DFT results

According to HSE06 with independent particles, at long wavelengths, Mg₂VO₄ [I4₁/amd] has a static birefringence Δn (HSE06, IPA) of 0.003 and a HSE06 independent-particle refractive index in the long-wavelength limit of 1.90.

According to HSE06 with independent particles, at long wavelengths, NaZn₂GaTe₄ [I4̄2m] has a static birefringence Δn (HSE06, IPA) of 0.002 and a HSE06 independent-particle refractive index in the long-wavelength limit of 2.57.

At the HSE06 with independent particles, at long wavelengths level, Ti₂Sn₃O₁₀ [Cmm2] shows a static birefringence Δn (HSE06, IPA) of 0.128 and a HSE06 independent-particle refractive index in the long-wavelength limit of 2.07.

According to HSE06 with independent particles, at long wavelengths, Ti₃Sn₂O₁₀ [Cmm2] has a static birefringence Δn (HSE06, IPA) of 0.144 and a HSE06 independent-particle refractive index in the long-wavelength limit of 2.16.

At the HSE06 with independent particles, at long wavelengths level, Cs₂KCrCl₆ [Fm3̄m] shows a static birefringence Δn (HSE06, IPA) of 0.000 and a HSE06 independent-particle refractive index in the long-wavelength limit of 1.68.

According to HSE06 with independent particles, at long wavelengths, Sc₂SnTe₄ [C2/m] has a static birefringence Δn (HSE06, IPA) of 0.186 and a HSE06 independent-particle refractive index in the long-wavelength limit of 3.40.

According to HSE06 with independent particles, at long wavelengths, CuCd₂GaTe₄ [I4̄2m] has a static birefringence Δn (HSE06, IPA) of 0.004 and a HSE06 independent-particle refractive index in the long-wavelength limit of 2.79.

At the HSE06 with independent particles, at long wavelengths level, Ag₂BeSnS₄ [I4̄2m] shows a static birefringence Δn (HSE06, IPA) of 0.051 and a HSE06 independent-particle refractive index in the long-wavelength limit of 2.41.

According to HSE06 with independent particles, at long wavelengths, TlY₂CuSe₄ [Cmcm] has a static birefringence Δn (HSE06, IPA) of 0.041 and a HSE06 independent-particle refractive index in the long-wavelength limit of 2.66.

According to HSE06 with independent particles, at long wavelengths, YMoF₆ [R3̄] has a static birefringence Δn (HSE06, IPA) of 0.002 and a HSE06 independent-particle refractive index in the long-wavelength limit of 1.44.

According to HSE06 with independent particles, at long wavelengths, CsLa2CuSe4 [Cmcm] has a static birefringence Δn (HSE06, IPA) of 0.091 and a HSE06 independent-particle refractive index in the long-wavelength limit of 2.39.

At the HSE06 with independent particles, at long wavelengths level, RbGdS₄ [P4/nbm] shows a static birefringence Δn (HSE06, IPA) of 0.291 and a HSE06 independent-particle refractive index in the long-wavelength limit of 2.26.

According to HSE06 with independent particles, at long wavelengths, Cu₂MgIn₂S₅ [Cm] has a static birefringence Δn (HSE06, IPA) of 0.045 and a HSE06 independent-particle refractive index in the long-wavelength limit of 2.36.

At the HSE06 with independent particles, at long wavelengths level, Y₃GaO₆ [Cmc2₁] shows a static birefringence Δn (HSE06, IPA) of 0.029 and a HSE06 independent-particle refractive index in the long-wavelength limit of 1.87.

Experiment gives Na3ScF6 (P21/c) a refractive index of 1.368 (β, at 589 nm, in the basal plane). At the HSE06 with independent particles, at long wavelengths level, Na₃ScF₆ (sodium hexafluoroscandate) [P2₁/c] shows a static birefringence Δn (HSE06, IPA) of 0.005 and a HSE06 independent-particle refractive index in the long-wavelength limit of 1.39.